| Compound | Case | Method | Remark | Adlayer formation energy per adsorbate at 12.2/nm², with gaseous CH4 and H2 as reference states [eV] |
|---|---|---|---|---|
| an adlayer of CH3C on Rh(211) | 1.07 nm² cell | rev-vdW-DF2 | a forced packing, past saturation | 2.10 |